PET-OMat-S (machine-learned potential) gives ordered Hf$_{0.5}$Ti$_{1.5}$Mn (P4/mmm) an elastic constant C$_{44}$ of 24.92 GPa, a Voigt-Reuss-Hill Poisson ratio ν$_{VRH}$ of 0.366, a longitudinal wave velocity of the polycrystalline aggregate of 4.720 km/s, an aggregate shear-wave velocity V$_S$ of 2.170 km/s and an elastic Debye temperature θ$_D$ of 292.6 K.
MACE-MPA-0 (machine-learned potential) gives Ag3Cu4 (I4/mmm) an elastic constant C$_{44}$ of 55.62 GPa, a Voigt-Reuss-Hill Poisson ratio ν$_{VRH}$ of 0.386, a longitudinal wave velocity of the polycrystalline aggregate of 3.764 km/s, an aggregate shear-wave velocity V$_S$ of 1.624 km/s and an elastic Debye temperature θ$_D$ of 223.2 K.
SevenNet-l3i5 (machine-learned potential) gives Cu1 Ni2 Ru1 (P$\bar{6}$m2) an elastic constant C$_{44}$ of 45.09 GPa, a Voigt-Reuss-Hill Poisson ratio ν$_{VRH}$ of 0.377, a longitudinal wave velocity of the polycrystalline aggregate of 5.618 km/s, an aggregate shear-wave velocity V$_S$ of 2.501 km/s and an elastic Debye temperature θ$_D$ of 367.2 K.
MACE-MPA-0 (machine-learned potential) predicts that Ca1 Mg6 Y2 (P6/mmm) has an elastic constant C$_{44}$ of 20.10 GPa, a Voigt-Reuss-Hill Poisson ratio ν$_{VRH}$ of 0.222, a longitudinal wave velocity of the polycrystalline aggregate of 5.042 km/s, an aggregate shear-wave velocity V$_S$ of 3.015 km/s and an elastic Debye temperature θ$_D$ of 329.8 K.
SevenNet-l3i5 (machine-learned potential) gives Ba1 Ga2 Ir1 (P6$_3$/mmc) an elastic constant C$_{44}$ of 18.56 GPa, a Voigt-Reuss-Hill Poisson ratio ν$_{VRH}$ of 0.361, a longitudinal wave velocity of the polycrystalline aggregate of 3.725 km/s, an aggregate shear-wave velocity V$_S$ of 1.736 km/s and an elastic Debye temperature θ$_D$ of 201.8 K.
MACE-MPA-0 (machine-learned potential) predicts that Al2 Co2 Ni1 Pt1 (P4mm) has an elastic constant C$_{44}$ of 129.1 GPa, a Voigt-Reuss-Hill Poisson ratio ν$_{VRH}$ of 0.318, a longitudinal wave velocity of the polycrystalline aggregate of 5.507 km/s, an aggregate shear-wave velocity V$_S$ of 2.842 km/s and an elastic Debye temperature θ$_D$ of 410.7 K.
SevenNet-l3i5 (machine-learned potential) predicts that Ga4 Pt1 Ru3 (R$\bar{3}$m) has an elastic constant C$_{44}$ of 27.28 GPa, a Voigt-Reuss-Hill Poisson ratio ν$_{VRH}$ of 0.439, a longitudinal wave velocity of the polycrystalline aggregate of 4.480 km/s, an aggregate shear-wave velocity V$_S$ of 1.476 km/s and an elastic Debye temperature θ$_D$ of 206.4 K.
MACE-MPA-0 (machine-learned potential) predicts that Mg2 Pb2 S5 Sn1 (R$\bar{3}$m) has an elastic constant C$_{44}$ of 36.91 GPa, a Voigt-Reuss-Hill Poisson ratio ν$_{VRH}$ of 0.294, a longitudinal wave velocity of the polycrystalline aggregate of 4.118 km/s, an aggregate shear-wave velocity V$_S$ of 2.223 km/s and an elastic Debye temperature θ$_D$ of 260.4 K.
EAM (force field) gives TaAu2Cu (P4/mmm) (remark: doubtful: it relaxed to a cell whose proportions differ from the given one's by over 8%) an elastic constant C$_{44}$ of 61.33 GPa, a Voigt-Reuss-Hill Poisson ratio ν$_{VRH}$ of 0.421, a longitudinal wave velocity of the polycrystalline aggregate of 3.055 km/s, an aggregate shear-wave velocity V$_S$ of 1.128 km/s and an elastic Debye temperature θ$_D$ of 149.9 K.
PET-OMAD-S (machine-learned potential) predicts that Ba1 Cu1 Zn2 (R$\bar{3}$m) has an elastic constant C$_{44}$ of 8.32 GPa and a Voigt-Reuss-Hill Poisson ratio ν$_{VRH}$ of 0.327.
DFT-PBEsol gives Au1 Cu1 F6 (R$\bar{3}$) an elastic constant C$_{44}$ of 26.38 GPa, a Voigt-Reuss-Hill Poisson ratio ν$_{VRH}$ of 0.212, a longitudinal wave velocity of the polycrystalline aggregate of 3.051 km/s, an aggregate shear-wave velocity V$_S$ of 1.844 km/s and an elastic Debye temperature θ$_D$ of 252.3 K.
DFT-PBEsol gives Ba1 Sb2 Th1 (R$\bar{3}$m) an elastic constant C$_{44}$ of 39.15 GPa, a Voigt-Reuss-Hill Poisson ratio ν$_{VRH}$ of 0.269, a longitudinal wave velocity of the polycrystalline aggregate of 3.467 km/s, an aggregate shear-wave velocity V$_S$ of 1.950 km/s and an elastic Debye temperature θ$_D$ of 195.1 K.
PET-OMAD-S (machine-learned potential) predicts that BaPt2Au3 (P6/mmm) has an elastic constant C$_{44}$ of 59.28 GPa, a Voigt-Reuss-Hill Poisson ratio ν$_{VRH}$ of 0.334, a longitudinal wave velocity of the polycrystalline aggregate of 3.437 km/s, an aggregate shear-wave velocity V$_S$ of 1.716 km/s and an elastic Debye temperature θ$_D$ of 209.8 K.
MACE-MPA-0 (machine-learned potential) predicts that MgHgGePbP4 (I-4) has an elastic constant C$_{44}$ of 20.30 GPa, a highest zone-center phonon frequency of the computed cell of 324.2 cm^-1, a formation energy referenced to the I$\bar{4}$ phases of Hg$_2$GePbP$_4$ and Mg$_2$GePbP$_4$ of -2.080 meV per atom, a Voigt-Reuss-Hill Poisson ratio ν$_{VRH}$ of 0.371, a longitudinal wave velocity of the polycrystalline aggregate of 3.974 km/s and an aggregate shear-wave velocity V$_S$ of 1.799 km/s.
PET-OMAD-S+D3(BJ) (machine-learned potential) predicts that Al6 As5 P1 (R3) has an elastic constant C$_{44}$ of 29.19 GPa, a highest zone-center phonon frequency of the computed cell of 416.0 cm^-1, a Voigt-Reuss-Hill Poisson ratio ν$_{VRH}$ of 0.291, an empirical-model Hv of 5.390 GPa, a longitudinal wave velocity of the polycrystalline aggregate of 5.800 km/s and an aggregate shear-wave velocity V$_S$ of 3.150 km/s.
MACE-MPA-0 (machine-learned potential) predicts that Al2 Ba1 In6 (P4/mmm) (remark: doubtful: it relaxed to a cell whose proportions differ from the given one's by over 8%) has an elastic constant C$_{44}$ of 1.29 GPa, a highest zone-center phonon frequency of the computed cell of 277.3 cm^-1 and a Voigt-Reuss-Hill Poisson ratio ν$_{VRH}$ of 0.438.